Formula, Symmetry, Case, Theory, Result
BaVS3, "P6_3/mmc, #194", +3% [0001]/[1-100] shear strain, GGA-PBEsol, density of states within about 0.2 eV of the Fermi level 0.720 states/eV per atom; spin polarisation near the Fermi level 81.51 %; largest spin moment on one atom 0.720 μB; energy relative to the unstrained cell 0.063 meV/atom; shear stress 0.038 GPa
Li2Nb2O3Te3, "R3, #146", -, r²SCAN, density of states within about 0.2 eV of the Fermi level 0.482 states/eV per atom